Simulation summary

At the DFT-r2SCAN level, LiOsF6 (R-3) shows a magnetic moment of 0.00 μB per atom.